{"formula": "cubic AsCa3N", "xc": "time-dependent r2SCAN", "main EELS peak energy (TDDFT) [eV]": 14.1}